Simulation summary

r2SCAN run on GeSiSn2(11-20) surface [R3m, no. 160], H-passivated thin film, t = 6.4 Å finished: ionization energy = 4.88 eV
PBEsol run on hexagonal Li3P(10-10) surface [P63/mmc, no. 194], 14.6 Å slab finished: ionization energy = 3.86 eV
PBEsol run on CuPt-ordered As2GaIn(11-20) surface [R3m, no. 160], 6.2 Å slab finished: ionization energy = 4.99 eV
HSE06@PBE run on Cs2FH(11-20) surface [R-3m, no. 166], 8.8 Å slab finished: ionization energy = 3.78 eV
PBE run on tetragonal HfO2(100) surface, 8.9 Å slab finished: ionization energy = 5.03 eV
HSE06@PBE run on In2GaAl2As5 [Cm], (010) surface, 8.3 Å film finished: ionization energy = 5.49 eV
PBEsol+D3 run on Hg5Se4Te(100) surface [I-4m2, no. 119], 6.6 Å slab finished: ionization energy = 5.16 eV
MS2 run on PbSe2Zn [R3m, no. 160], two-dimensional (2D) nanosheet, 1L nanosheet finished: ionization energy = 6.14 eV
r2SCAN+D3(BJ) run on Bi3SbS2TeSe3 [Cm], sheet, 2 layers (remark: doubtful) finished: ionization energy = 6.05 eV
HSE06@PBE run on CuPt-ordered AlInP2(11-20) surface [R3m, no. 160], 4.0 Å slab finished: ionization energy = 6.20 eV
vdW-DF-cx run on 2H-Te2W, two-dimensional (2D) nanosheet, layer count 2 finished: ionization energy = 4.82 eV
LDA run on PtS2 [P-3m1, no. 164], two-dimensional (2D) nanosheet, 1L nanosheet finished: ionization energy = 6.55 eV
LDA run on zincblende AlSb(110) surface, 17.6 Å slab finished: ionization energy = 4.99 eV; vs experiment: ionisation energy 5.15 eV (single crystal, (110) face, photoelectric threshold)
PBE0@PBE run on GeO4Si(001) surface [P21, no. 4], 14.1 Å slab finished: ionization energy = 9.91 eV
HSEsol run on InN2Sc(11-20) surface [R-3m, no. 166], 6.6 Å slab finished: ionization energy = 5.02 eV
revPBE run on Sb4SeTe5(010) surface [C2/m, no. 12], 4.2 Å slab finished: ionization energy = 4.61 eV
PBE run on 4H-Ge(0001) surface, H-passivated thin film, t = 13.3 Å finished: ionization energy = 4.41 eV
PBE+U run on Cu3InO2(100) surface [P2, no. 3], 4.6 Å slab finished: ionization energy = 4.59 eV
LAK run on O5Ta2(010) surface [Cmmm, no. 65], 13.0 Å slab finished: ionization energy = 5.89 eV
r2SCAN run on In3GaN4 [Cm], (010) surface, 5.2 Å film finished: ionization energy = 5.41 eV
r2SCAN run on antifluorite Li2S(110) surface [Fm-3m, no. 225], 8.1 Å slab finished: ionization energy = 5.64 eV
LDA run on Ga2InSb3(100) surface [I-4m2, no. 119], 8.8 Å slab finished: ionization energy = 4.58 eV
HSEsol run on GaSe, neutral gallium antisite on the selenium site (Ga_Se) in a sheet, periodic cell with 36 atoms (remark: doubtful) finished: ionization energy = 5.12 eV
PBE run on AgPS3(110) surface [C2/m, no. 12], 11.3 Å slab finished: ionization energy = 5.76 eV